DFT results

r2SCAN+rVV10 gives HCl adsorbed on bare In0.5Ga0.5As(110) (coverage 0.69 per nm², intact) (remark: the alloy is an ordered stand-in; at best metastable, as a reacted form is lower in r2SCAN+rVV10) a shortest bond from adsorbate Cl to surface In of 2.88 Å and a largest change in Cl-H bond length on adsorption of 0.087 Å.
r2SCAN+rVV10 gives (CH3)2AlCl adsorbed on unterminated InP(110) (0.68 intact molecules per nm²) a shortest bond from adsorbate Cl to surface In of 2.65 Å, a shortest bond from adsorbate Al to surface P of 2.44 Å, a largest change in Al-Cl bond length on adsorption of 0.168 Å and a largest change in Al-C bond length on adsorption of 0.046 Å.
r2SCAN+rVV10 gives BCl₃ on a fluorinated bixbyite In₂O₃(111) slab with 3.4 F in bridging sites per nm² (0.56 intact molecules per nm²) a shortest bond from adsorbate Cl to surface In of 2.61 Å, a shortest bond from adsorbate B to surface O of 1.42 Å and a largest change in B-Cl bond length on adsorption of 0.197 Å.